First-principles data

Calculations on Ca3AsClBr2 in P4/mmm, tetragonal with DSH yield a calculated bandgap of 3.41 eV. Calculations on ordered CsBaAs0.5Sb0.5 in P4mm, tetragonal (at 1 GPa) with DFT-LDA yield a calculated bandgap of 0.79 eV. With N12, we obtain for B3PAsSb in P3m1, trigonal (at 8 GPa) a calculated bandgap of 0.39 eV. Calculations on intermetallic CaNi2PdZn2 in P-3m1, trigonal with r²SCAN yield a calculated bandgap of 0.00 eV. Calculations on Nb3CuN in Pm-3m (on the lattice of Nb3AuN) with DFT-LDA yield a calculated bandgap of 0.00 eV. Calculations on MgCuP (magnesium copper phosphide) in P4/nmm, tetragonal with HSE yield a calculated bandgap of 0.66 eV. With optB88-vdW, we obtain for Ag2Sn in Cmcm a calculated bandgap of 0.00 eV. With r²SCAN, we obtain for Rb3Li2I5 in Immm (remark: doubtful: the cell's symmetry or starting geometry may have kept it from a lower structure) a calculated bandgap of 4.21 eV. With DFT-LDA, we obtain for intermetallic MgScNi in Cmcm, orthorhombic a calculated bandgap of 0.00 eV. With GGA-PBEsol, we obtain for LaSbS2F2 in Pmn2_1, orthorhombic (+2.25% biaxial strain in the (001) plane) a calculated bandgap of 1.68 eV. Calculations on SnFe3Ge2 (tin iron germanide) in P6/mmm, hexagonal with HSE yield a calculated bandgap of 0.00 eV. With M11-L, we obtain for TiPtSi in P-62m a calculated bandgap of 0.00 eV. Calculations on ordered YTe0.5Se0.5 in R3m, rhombohedral with HSE12s yield a calculated bandgap of 0.00 eV. Calculations on AlTaO4 (aluminum tantalum oxide) in I4_1md, tetragonal with SCAN0 yield a calculated bandgap of 5.33 eV. Calculations on HfTaCN in Pmma, orthorhombic (on the lattice of HfZrCN) with r²SCAN yield a calculated bandgap of 0.00 eV. With v2-sregTM, we obtain for Ba2RuTlO6 (barium ruthenium thallium oxide) in Fm-3m, cubic (remark: not the ground state) a calculated bandgap of 0.16 eV. With DD-PBE0+SOC, we obtain for LaLu3O4F4 in Imm2, orthorhombic a calculated bandgap of 5.17 eV. Calculations on CsNaLiSb in R3m with HSE yield a calculated bandgap of 0.70 eV. Calculations on TaWSe3Te in P3m1 (+3% biaxial strain in the (0001) plane) with HSE yield a calculated bandgap of 0.00 eV. Calculations on Cd3S2Se in P6_3mc, hexagonal with HSE yield a calculated bandgap of 1.76 eV. With QSGW, we obtain for tetragonal rutile SnO2 (+3.6% uniaxial strain along [001], other dimensions held) a calculated bandgap of 3.28 eV. Experimentally, unstrained SnO2 (P42/mnm) has a band gap of 3.6 eV (bulk). Calculations on As4S7 in P-1, triclinic with PBEsol0 yield a calculated bandgap of 1.37 eV. With M08-HX, we obtain for Ba3STe2 in P-3m1, trigonal a calculated bandgap of 4.18 eV. Calculations on Al3BN2Sb2 in Cm, monoclinic with HSE yield a calculated bandgap of 0.00 eV.